First-principles data

At the RPBE-D3//r²SCAN+rVV10 level, Si(nPr)(OMe)3 adsorbed on 4H-SiC(0001), with one OH on each top Si atom (coverage 0.56 per nm², intact) (remark: not checked against measurements; an idealized termination) shows an adsorption energy, defined as E(adsorbate/surface) − E(surface) − E(free adsorbate) of -0.70 eV. At the rev-vdW-DF2//r²SCAN+rVV10 level, atomic O adsorbed on amorphous SiO2 with 4.1 Si-CH3 per nm² (coverage 0.69 per nm²) (remark: not checked against measurements; one small patch, and a learned potential made the glass; at best metastable, as a reacted form is lower in r2SCAN+rVV10; a bond of the surface opens) shows an adsorption energy, defined as E(adsorbate/surface) − E(surface) − E(free adsorbate) of -2.07 eV and an adsorption energy referenced to half a gas-phase O2 molecule of 1.01 eV. At the RPBE//rev-vdW-DF2 level, NiCl2 surface species on a NiSi2(111) slab with silicon termination (remark: the same calculation in rev-vdW-DF2 missed its lab check) shows an energy of adsorption (negative = exothermic) of -2.14 eV and a formation energy with Ni(s), HCl(g) and H2(g) as reference states of -1.18 eV. At the HSE06-D3//r²SCAN+rVV10 level, atomic O adsorbed on chlorinated α-Al2O3(0001), with 5.1 terminal Cl and 5.1 bridging OH per nm² (coverage 0.73 per nm²) (remark: not checked against measurements; at best metastable, as a reacted form is lower in r2SCAN+rVV10; a bond of the surface opens) shows an adsorption energy, defined as E(adsorbate/surface) − E(surface) − E(free adsorbate) of -1.47 eV and an adsorption energy referenced to half a gas-phase O2 molecule of 1.24 eV.